{"formula": "Ca2Co2Br", "sg": "P63/mmc, #194", "xc": "DFT (r2SCAN)", "mass per unit volume [g/cm³]": 4.15, "decomposition energy ΔE_d (compound minus competing phases) [meV/atom]": 25, "cohesive energy of the solid [eV/atom]": 3.66, "density of states at the Fermi level [per eV per atom]": 0.28}
{"formula": "calcium tellurate", "sg": "P2/c, #13", "xc": "DFT (r2SCAN)", "mass per unit volume [g/cm³]": 4.89, "decomposition energy ΔE_d (compound minus competing phases) [meV/atom]": 32, "cohesive energy of the solid [eV/atom]": 4.55}
{"formula": "CaCo2Ge2", "sg": "I4/mmm, #139", "xc": "DFT (r2SCAN)", "mass per unit volume [g/cm³]": 6.29, "decomposition energy ΔE_d (compound minus competing phases) [meV/atom]": -54, "cohesive energy of the solid [eV/atom]": 4.26, "density of states at the Fermi level [per eV per atom]": 0.35}
{"formula": "PaZnGe2", "sg": "P4/mmm", "xc": "DFT (r2SCAN)", "mass per unit volume [g/cm³]": 9.54, "decomposition energy ΔE_d (compound minus competing phases) [meV/atom]": 19, "cohesive energy of the solid [eV/atom]": 4.26, "density of states at the Fermi level [per eV per atom]": 0.82}
{"formula": "Hg3S2F2", "sg": "I213, #199", "xc": "r2SCAN+rVV10", "mass per unit volume [g/cm³]": 8.83, "decomposition energy ΔE_d (compound minus competing phases) [meV/atom]": -61, "cohesive energy of the solid [eV/atom]": 2.37, "experimental value": "density 8.68 g/cm³ (powder, X-ray density)"}
{"formula": "Sr6Rh5O15", "sg": "R32, #155", "xc": "DFT (r2SCAN)", "mass per unit volume [g/cm³]": 6.03, "decomposition energy ΔE_d (compound minus competing phases) [meV/atom]": -12, "cohesive energy of the solid [eV/atom]": 5.09}
{"formula": "NbBS", "sg": "R-3m, #166", "xc": "r2SCAN+rVV10", "mass per unit volume [g/cm³]": 5.33, "decomposition energy ΔE_d (compound minus competing phases) [meV/atom]": 18, "cohesive energy of the solid [eV/atom]": 6.44, "density of states at the Fermi level [per eV per atom]": 0.19}
{"formula": "CaRh2Si", "sg": "P63/mmc, #194", "xc": "DFT (r2SCAN)", "mass per unit volume [g/cm³]": 6.82, "decomposition energy ΔE_d (compound minus competing phases) [meV/atom]": -1, "cohesive energy of the solid [eV/atom]": 5.27, "density of states at the Fermi level [per eV per atom]": 0.48}
{"formula": "HfAu3", "sg": "Pmmn, #59", "xc": "DFT (r2SCAN)", "mass per unit volume [g/cm³]": 17.78, "decomposition energy ΔE_d (compound minus competing phases) [meV/atom]": -11, "cohesive energy of the solid [eV/atom]": 4.66, "density of states at the Fermi level [per eV per atom]": 0.41}
{"formula": "Cs3GaO3", "sg": "C2/m", "xc": "DFT-PBEsol", "mass per unit volume [g/cm³]": 5.42, "decomposition energy ΔE_d (compound minus competing phases) [meV/atom]": -75}
{"formula": "ordered Hf1.5Zr0.5B", "sg": "R-3m, #166", "case": "NSP calculation", "xc": "DFT (r2SCAN)", "mass per unit volume [g/cm³]": 9.99, "cohesive energy of the solid [eV/atom]": 6.60, "density of states at the Fermi level [per eV per atom]": 0.743}
{"formula": "Li16Tl15Zn16AuS32", "sg": "P1, #1", "xc": "r2SCANh", "mass per unit volume [g/cm³]": 5.36}